DFT results

SiIN(CH₃)₂* → N(CH₃)₂* + SiI* on Si-terminated tetragonal MoSi₂(112) | harmonic transition-state theory on RPBE//rev-vdW-DF2 (remark: the surface itself rearranges) | log₁₀(k_−1/s⁻¹), reverse step, per site with θ = 1 for each reacting adsorbate, T = 300 °C: 7.9
unsupported (101) nanosheet comprising 8 cationic layers of orthorhombic Pca21-ZrO₂, 1 by 2 cell, polar axis c, positive face gains 3 F⁻ and negative face has as many O swapped out for F per 74 Å² cell | r2SCAN+rVV10 (remark: not checked against measurements) | effective coordination number (ECN) in cation layer 7, counting from the positively polarised face: 6.5 | effective coordination number (ECN) in cation layer 8, counting from the positively polarised face: 5.0
gaseous SiCl3(OSiMe3) | PBE0-D3(BJ) | dipole moment: 2.56 D | HOMO level: -8.59 eV | theoretical E_gap (HOMO-LUMO): 8.14 eV | E_ZPVE: 320.0 kJ/mol | S°_298: 503 J/(mol K) | ω of the strongest IR band (harmonic): 1110 cm-1
clean W(110), reaction Hhfac → C5HF6O2* + H* (by C-H scission; Hhfac = hexafluoroacetylacetone (enol)), 1.13 nm² surface unit cell, gas-phase pressure of 10 Pa | transition-state theory on optB88-vdW//r2SCAN+rVV10 (remark: r2SCAN+rVV10 missed its lab check on sticking probabilities; with estimated vibrations) | log10(k/s⁻¹) from the adsorbed state at 250 °C: 2.5
amorphous Al2O3 with 7.2 OH per nm², reaction O-[C4H12NSi]* + Mo(NMe2)4 → O-Mo(NMe2)3* + [C4H12NSi]NMe2 (Mo(NMe2)4 = tetrakis(dimethylamido)molybdenum) at a full inhibitor layer of bis(dimethylamino)dimethylsilane (bound by SiMe2(NMe2)2 + H* → SiC4H12N* + C2H7N; 1.8 per nm²), 1.11 nm² cell | optB88-vdW//r2SCAN+rVV10 (remark: not checked against measurements; an unconfirmed saddle; its electronic state is in doubt; one patch of a glass that a learned potential made; the slab has a lower form) | ETS relative to the separated reactants: 1.68 eV | reaction barrier from the adsorbed state: 2.52 eV
hydrogen-occupied oxygen vacancy (one H) in a-In-Ga-Zn-O, metal atomic ratio In:Ga:Zn = 2:3:1, mean over sites, Fermi level at the conduction band minimum, against ½O₂ and ½H₂ | DD-PBE0 (remark: a learned potential made the glass; not checked against measurements; some of its traps are shallow in r2SCAN, and may ionise in a larger cell) | formation energy in charge state -1: 4.09 eV
amorphous InGaZnO4, O atom (bonded to 2 Ga and 1 Zn at 1.85 to 1.95 Å) (the higher in coupling of 2 such), defect-free, quenched sample 8 | LAK on r2SCAN geometries (remark: such values missed their lab check; a learned potential made the glass) | ¹⁷O QCC (C_Q): 4.58 MHz
single molybdenum adatom on Cu(111) whose surface layer is a quarter Ni | RPBE (remark: the same calculation in r2SCAN+rVV10 missed its lab check on metal adatoms; the added element's arrangement is assumed) | adsorption energy relative to the free atom (negative = bound): -2.404 eV